Computed values

- Au4GaSnSb2 (space group I4/mmm), (100) surface, 14.0 Å film: DFT (LDA) workfunction 4.78 eV
- tetragonal Ag2BaGe2 (space group No. 139), (100) surface, film thickness 6.8 Å: DFT (r2SCAN) workfunction 3.65 eV